DFT results

We ran hybrid DFT (HSE06) on Mg3ZnO4 (P4/mmm) and found that its theoretical energy band gap is 4.53 eV.
We ran an optimally tuned hybrid with spin-orbit coupling on Y2HfS5 (Pnma, no. 62) and found that its theoretical energy band gap is 2.22 eV.
When Ca4ZnO5 (I4, no. 79) is calculated with r2SCANh, the theoretical energy band gap is 4.77 eV.
When SiTe3O8 (Ia-3, no. 206) is calculated with hybrid DFT (HSE06), the theoretical energy band gap is 4.76 eV.
We ran PBE0 on MgBe2(PO4)2 (P-3, no. 147) and found that its theoretical energy band gap is 8.97 eV.
When Mg8Be8Sn16BiP31 (P1, no. 1) is calculated with r2SCANh, the theoretical energy band gap is 1.72 eV.
When GaAlSe3 (Cc) is calculated with hybrid DFT (HSE06), the theoretical energy band gap is 2.43 eV.
We ran hybrid DFT (HSE06) on GdBi15Te15Se16S (P1, no. 1) and found that its theoretical energy band gap is 0.47 eV.